Calculated properties

## (01-12) surface of α-AlF<sub>3</sub> at its hexacoordinate site, ligand transfer F* + BCl3 → Cl* + BFCl2, which hands Cl to a top Al atom (originally bonded to 6 F; already with 2 Cl in place of as many F), 1.92 nm² cell
transition-state theory on r²SCAN+rVV10 results
remark: this method missed its lab check on barriers; a higher saddle may lie on the way; the barrier may be largely the molecule's release from another site; the products lie above the transition state
log10 of the rate in s⁻¹ at which a free site reacts over the barrier with the gas at 1 Torr, 250 °C: -16.0
log10 of the rate in s⁻¹ at which a free site reacts over the barrier with the gas at 1 Torr, 350 °C: -13.1
log10(k/s⁻¹) from the adsorbed state at 150 °C: -20.2
log10(k/s⁻¹) from the adsorbed state at 250 °C: -13.8
log10(k/s⁻¹) from the adsorbed state at 350 °C: -9.4

## WSi<sub>2</sub> (I4/mmm), freestanding nanowire (growth direction [110], diameter 0.95 nm), 24 atoms per repeat, as W8Si16
RPBE on rescaled r²SCAN geometries results
remark: partly reconstructed from the ideal cut
N(E<sub>F</sub>): 0.331 states/(eV atom)

## otherwise H-covered Si(001)-2×1 with its in-plane lattice constant strained by +3.0%, reaction Cl* + H* → HCl(g) (recombinative desorption; both atoms leave one Si atom) with both atoms from the first of two neighbouring top atoms that aren't dimerised (SiH-Cl and SiH-H), 2.51 nm² cell
transition-state theory on RPBE//r²SCAN+rVV10 results
remark: r2SCAN+rVV10 missed its lab check on barriers
common logarithm of the reaction rate constant over the barrier (s⁻¹) at T = 400 °C: -3.6
common logarithm of the reaction rate constant over the barrier (s⁻¹) at T = 600 °C: 0.5
common logarithm of the reaction rate constant over the barrier (s⁻¹) at T = 800 °C: 3.0
common logarithm of the reaction rate constant over the barrier (s⁻¹) at T = 1000 °C: 4.7

## the reaction Rh(chd)* + O* → Rh(cyclo[CH2CHCHCHCHCH])* + OH* on Rh(211), chd: 1,3-cyclohexadiene
optB88-vdW//rev-vdW-DF2 results
remark: the same calculation in rev-vdW-DF2 missed its lab check
activation barrier from reactants adsorbed at infinite separation: 1.26 eV

## gaseous GaH(SiMe3), name: hydrido(trimethylsilyl)gallium
ωB97M-V//ωB97X-D3(BJ) results
remark: not checked against measurements
adiabatic ionization potential: 5.80 eV

## amorphous InGaZnO4 (cooled at 270 K/ps), Ga atom (bonded to 4 O at 1.83 to 1.88 Å), defect-free, quenched sample 7
DFT-r2SCAN results
remark: such values missed their lab check; a learned potential made the glass
⁷¹Ga NMR quadrupolar coupling parameter C_Q: 14.4 MHz
EFG asymmetry parameter η: 0.51

## α-cristobalite SiO<sub>2</sub>(101) slab with single (Q3) silanols at a coverage of 4.9 nm⁻², S atom (in Cl3HMoS; bonded to H and Mo) of the adsorbed product of the step O-MoCl4* + H2S → O-MoCl3(SH)* + HCl (earlier: MoCl5 binds at O-H and loses Cl as HCl), coverage 0.61 per nm²
r²SCAN+rVV10 results
remark: the product may have lower forms
S-H bond distance: 1.35 Å
S-Mo bond distance: 2.28 Å
Δz above the uppermost heavy atom of the adsorbate-free surface: 2.5 Å

## reaction Ti(N(CH3)2)4(g) + Al(CH3)3(g) → TiAl(s) + 4 HCN(g) + 1/2 H2(g) + 7 CH4(g)
RPBE//rev-vdW-DF2 results
remark: this method missed its lab check, putting depositions too far uphill
electronic energy of reaction: 2.17 eV
free energy of reaction, ΔG<sub>r</sub>, at 200 °C and a partial pressure of 1 bar for each gas: -4.59 eV
free energy of reaction, ΔG<sub>r</sub>, at 300 °C and a partial pressure of 1 bar for each gas: -5.84 eV
free energy of reaction, ΔG<sub>r</sub>, at 400 °C and a partial pressure of 1 bar for each gas: -7.08 eV

## H<sub>2</sub>O on hydroxylated anatase TiO<sub>2</sub>(001) with 4.7 terminal OH per nm², coverage 0.78 per nm², intact
RPA@PBEsol//r²SCAN+rVV10 results
remark: not checked against measurements; the real surface's reconstruction is left out
adsorption energy E<sub>ads</sub> (negative = exothermic): -0.54 eV

## pristine (-111) facet of monoclinic-phase HfO<sub>2</sub>, ordered monolayer of the phosphonic acid C10H6F17O3P (R-PO(OH)2 → RPO3H* + H*, R = 1H,1H,2H,2H-perfluorodecyl, H* on a surface anion), 3.44 molecules per nm², 3 per cell
BEEF-vdW on rev-vdW-DF2 geometries results
remark: not checked against measurements
monolayer formation energy per molecule from the uncoated substrate and the vapor (negative values favorable): -3.31 eV

## gaseous AlMe(acac), name: (acetylacetonato)(methyl)aluminium
PBE0-D3(BJ)//ωB97X-D3(BJ) results
remark: not checked against measurements; a ground state's spin is unsure
electron affinity E(optimized neutral) − E(optimized anion): 0.83 eV
vertical electron detachment energy of the anion: 1.15 eV

## amorphous In-Zn mixed oxide with a molar In-to-Zn ratio of 1:3, O atom (bonded to 2 In and 2 Zn; 2.89 Å from the defect) at an O vacancy holding one H (charge -1; as H on metal; the missing O was bonded to 2 In and 2 Zn; nearest metals Zn at 1.8 Å, In at 2.0 Å, In at 2.3 Å, Zn at 2.4 Å and Zn at 3.3 Å)
HSE06 on r²SCAN geometries results
remark: such values missed their lab check; a learned potential made the glass; it may ionize in a larger cell; metals trap two of the electrons, and in HSE06 such forms are almost never as stable as charge +1
¹⁷O NMR quadrupolar coupling parameter C_Q: 2.28 MHz

## gas-phase dissociative ionization e⁻ + Ge(CH2SiMe3)Cl3 → GeCl3⁺ + CH2SiMe3 + 2 e⁻
B2GP-PLYP-D3(BJ)//ωB97X-D3(BJ) results
remark: not checked against measurements
reaction threshold energy from thermochemistry at 0 K: 11.93 eV

## tetragonal ZrO<sub>2</sub> (P42/nmc), clamped to the polar phase's (111) plane at 0% biaxial strain, in its own lowest orientation
DFT-r2SCAN results
remark: not checked against measurements
mean high-frequency relative permittivity: 5.07

## oxygen interstitial (O_i) in a-In-Ga-Zn-O with In:Ga:Zn = 1:4:1, at a site where it rests at charge 0 as a peroxide ion, with O bonded to Ga at 1.89 Å, In at 2.11 Å, and O bonded to Ga at 1.94 Å, Zn at 2.10 Å, Fermi level at the conduction band minimum, against ½O2
DFT-HSE06 results
remark: a learned potential made the glass; not checked against measurements, and a related check on crystals missed; a single hole may be bound too weakly; one site in one model
defect formation energy, q = -1: -0.11 eV

## w-AlN(0001) capacitor with MoO<sub>2</sub>-terminated SrMoO<sub>3</sub>(001) electrodes under short-circuit boundary conditions, 8 cation planes thick, cubic perovskite SrMoO3 strained to fit the film, single domain
r²SCAN+rVV10 results
remark: not checked against measurements
principal strain ε<sub>min</sub> of the electrode constrained to the film lattice (negative if compressive): -4.6 %
maximum principal strain of the electrode matched to the film (tensile positive): -0.9 %